Calculated properties

In₅Ag₂Ca [Immm, no. 71] by DFT-r2SCAN => absorption of a small sphere in water (400 to 700 nm) 11 μm²/μm³, absorption of a small sphere in water (700 to 1350 nm) 2.3 μm²/μm³
In₂CuPt₉ [P4/mmm, no. 123] by DFT-r2SCAN => absorption of a small sphere in water (400 to 700 nm) 14 μm²/μm³, absorption of a small sphere in water (700 to 1350 nm) 4.2 μm²/μm³
C14 Be₂Re by DFT-r2SCAN => absorption of a small sphere in water (400 to 700 nm) 13 μm²/μm³, absorption of a small sphere in water (700 to 1350 nm) 4.3 μm²/μm³
AlFe₅Mn₂ [I4/mmm, no. 139] by DFT-r2SCAN => absorption of a small sphere in water (400 to 700 nm) 13 μm²/μm³, absorption of a small sphere in water (700 to 1350 nm) 3.5 μm²/μm³
Nb₃SeS₃ [P6₃/m, no. 176] by DFT-r2SCAN => absorption of a small sphere in water (400 to 700 nm) 12 μm²/μm³, absorption of a small sphere in water (700 to 1350 nm) 3.8 μm²/μm³
Pd7Pt2Ga2 [Imm2] by DFT-r2SCAN => absorption of a small sphere in water (400 to 700 nm) 16 μm²/μm³, absorption of a small sphere in water (700 to 1350 nm) 3.7 μm²/μm³
AgAuNb2S4 [P-3m1] by DFT-r2SCAN => absorption of a small sphere in water (400 to 700 nm) 9.6 μm²/μm³, absorption of a small sphere in water (700 to 1350 nm) 2.9 μm²/μm³
Ti2WGa [P4/mmm] by DFT-r2SCAN => absorption of a small sphere in water (400 to 700 nm) 10 μm²/μm³, absorption of a small sphere in water (700 to 1350 nm) 4.1 μm²/μm³
ScAl [Pbam] by DFT-r2SCAN => absorption of a small sphere in water (400 to 700 nm) 15 μm²/μm³, absorption of a small sphere in water (700 to 1350 nm) 4.6 μm²/μm³
Rh₄Ni₂Sc₂P [I4/mmm, no. 139] by DFT-r2SCAN => absorption of a small sphere in water (400 to 700 nm) 14 μm²/μm³, absorption of a small sphere in water (700 to 1350 nm) 3.1 μm²/μm³
La3IrGa3Ge2 [P-62m] by DFT-r2SCAN => absorption of a small sphere in water (400 to 700 nm) 10 μm²/μm³, absorption of a small sphere in water (700 to 1350 nm) 3.1 μm²/μm³
GaZn₂Rh₄Si [P4/mmm, no. 123] by DFT-r2SCAN => absorption of a small sphere in water (400 to 700 nm) 15 μm²/μm³, absorption of a small sphere in water (700 to 1350 nm) 6.1 μm²/μm³
La₅CaS₆ [C2/m, no. 12] by r2SCAN+rVV10 => absorption of a small sphere in water (400 to 700 nm) 38 μm²/μm³, absorption of a small sphere in water (700 to 1350 nm) 18 μm²/μm³
ZnCu₂Ca₃ [P4/mmm, no. 123] by DFT-r2SCAN => absorption of a small sphere in water (400 to 700 nm) 37 μm²/μm³, absorption of a small sphere in water (700 to 1350 nm) 7.4 μm²/μm³
Cr₄NbZr [F4̄3m, no. 216] by DFT-r2SCAN => absorption of a small sphere in water (400 to 700 nm) 8.5 μm²/μm³, absorption of a small sphere in water (700 to 1350 nm) 2.3 μm²/μm³
Ta4W [I4/m] by DFT-r2SCAN => absorption of a small sphere in water (400 to 700 nm) 15 μm²/μm³, absorption of a small sphere in water (700 to 1350 nm) 5.5 μm²/μm³